SnSiGe$_2$ (Pmn2$_1$), (100) slab, H-capped slab of thickness 10.3 Å
functional: DFT-PBEsol
E$_{vac}$ − E$_{VBM}$: 4.46 eV

WMoTe$_4$ (Pmma), 2D sheet, 2 monolayers
functional: rSCAN
E$_{vac}$ − E$_{VBM}$: 4.92 eV

Cd$_3$SeS$_2$ (Imm2), (100) slab, slab thickness = 6.3 Å
functional: DFT (r2SCAN)
E$_{vac}$ − E$_{VBM}$: 6.03 eV

Ga$_2$PAs (C2/m), (100) slab, slab thickness = 13.1 Å
functional: PBEsol+D3(BJ)
E$_{vac}$ − E$_{VBM}$: 4.60 eV

antifluorite magnesium plumbide, (111) slab, slab thickness = 4.0 Å
functional: DFT-PBEsol
E$_{vac}$ − E$_{VBM}$: 3.62 eV

yttrium niobate (P2/c), (001) slab, slab thickness = 5.3 Å
functional: HSE06@PBE
E$_{vac}$ − E$_{VBM}$: 8.46 eV

wurtzite AlP (P63mc), (11-20) surface, 3.9 Å film
functional: DFT-PBEsol
E$_{vac}$ − E$_{VBM}$: 6.01 eV

MnBi2Te4 (R-3m), sheet, 2 layers
functional: optB88-vdW
E$_{vac}$ − E$_{VBM}$: 4.72 eV

α-PbO2-type germania, (001) slab, slab thickness = 4.8 Å
functional: DFT-PBE
E$_{vac}$ − E$_{VBM}$: 8.51 eV

zinc-blende indium(III) antimonide (F$\bar{4}$3m), (110) slab, slab thickness = 7.0 Å
functional: DFT-PBE
E$_{vac}$ − E$_{VBM}$: 4.60 eV
experimental value: ionisation energy = 4.77 eV (single crystal, (110) face, photoelectric threshold)

rock-salt lanthanum antimonide, (110) slab, slab thickness = 4.6 Å
functional: DFT-PBE
E$_{vac}$ − E$_{VBM}$: 3.87 eV

GaAlN$_2$ (P3m1), (11$\bar{2}$0) slab, slab thickness = 4.7 Å
functional: PBE+D3(BJ)
E$_{vac}$ − E$_{VBM}$: 5.46 eV

WSSe (R3m), 2D sheet, 2 monolayers
functional: HSE06@PBE
remark: doubtful
E$_{vac}$ − E$_{VBM}$: 4.44 eV

silver tetrachloroaluminate (C2/m), 2D sheet, 3 monolayers
functional: HSE06@PBE
E$_{vac}$ − E$_{VBM}$: 7.67 eV

titanium trisulfide (P2$_1$/m), 2D sheet, 3 monolayers
functional: rVV10
E$_{vac}$ − E$_{VBM}$: 5.54 eV

BaSrZn$_2$O$_2$S$_2$ (Amm2), (010) slab, slab thickness = 3.9 Å
functional: HSEsol
E$_{vac}$ − E$_{VBM}$: 5.85 eV